We ran DD-PBE0 on HSE06 geometries on a N–Al defect pair (N$_\text{O}$–Al$_\text{Hf}$) in HfZrO$_4$ (space group Pc) (polar orthorhombic phase, Hf and Zr in alternate (001) planes, charge -1, spin 1/2, on the O site with 2 Hf and 1 Zr at a mean 2.11 Å, about C1 symmetry, nucleus: Zr with 6 O at 2.01 to 2.34 Å and 1 N at 2.25 Å, 2.25 Å from the atom with the most spin) (remark: this charge is never the stable one; the isotropic part is numerically unsure by about 3 MHz; the isotropic part lacks core polarization) and found that its isotropic hyperfine parameter a for zirconium-91 is 8.85 MHz. We ran r2SCAN on HSE06 geometries on Be incorporated on the Zr sublattice in m-ZrO$_2$ (charge -1, spin 1/2, about C1 symmetry, nucleus: Zr with 7 O at 2.03 to 2.38 Å, 2.12 Å from the atom with the most spin) (remark: this charge is never the stable one; the isotropic part is numerically unsure by about 3 MHz; the isotropic part lacks core polarization; in a test radical the isotropic part was over 25% off the all-electron value) and found that its isotropic hyperfine parameter a for zirconium-91 is 17.1 MHz.